PET-OMat-S (machine-learned potential) predicts that the (100) surface of LaIr2As2 in P4/nmm (6.5 Å film) has a surface energy γ of 0.9 J/m².

GGA-PBE predicts that neutral gallium on the indium site in GaInSc₂O₆ in R3 (40-atom cell) has an average outward movement of the atoms coordinating the defect site of -0.119 Å and a largest displacement magnitude among host-lattice atoms of 0.192 Å.

GGA-PBEsol gives ordered Hf₀.₅Zr₀.₅Se₂ in C2/m (remark: doubtful) an average electron effective mass of 0.42 m_e.

r²SCAN predicts that the (11-20) surface of NiAuCu2In2 in P3m1 (8.8 Å film) has a workfunction of 4.4 eV.

LDA predicts that CuCoSi₂ in Pmn2₁ has a N(E) within ~0.2 eV of E_F of 0.395 states/eV per atom.

LDA predicts that the neutral phosphorus vacancy in InP (32-atom cell) has an average outward movement of the atoms coordinating the defect site of -0.264 Å and a largest displacement magnitude among host-lattice atoms of 0.264 Å.

LDA gives F substituting for O (4-fold site) in Sc2O3 in C2/m (1 in 18) (remark: doubtful) a net μ_spin per cell of 0.000 μB and a largest local magnetic moment (spin contribution) of 0.000 μB.

PET-MAD-S 1.6+D3(BJ) (machine-learned potential) predicts that chalcopyrite CdSiAs₂ in I4̄2d has a Hill shear modulus of 34.22 GPa, a Young's modulus E in the Hill approximation of 87.71 GPa, a stiffness matrix element C11 of 102.3 GPa, a stiffness matrix element C12 of 51.32 GPa, a stiffness matrix element C13 of 52.92 GPa and a stiffness matrix element C33 of 85.24 GPa.

PBE+D3(BJ) predicts that a sheet of InS in P63/mmc (4 layers) has a conduction band minimum below the vacuum level of 4.8 eV.

TPSS predicts that Al substituting for Si in CdZnSiO4 in I212121 (1 in 4) (remark: doubtful) has a net μ_spin per cell of 1 μB.

HSE06@PBE gives Li3PS4 in I-42m a calculated maximum bandgap in the neighbourhood of the Fermi energy of 4.003 eV and a calculated occupied-unoccupied gap of 4.003 eV.

revPBE predicts that a neutral native silicon interstitial in NiCo₃Si₈ in I4/mmm (24-atom cell, from the pure elements) (remark: doubtful: it includes the strain energy of another functional's geometry) has a ΔE_f of 3.6 eV.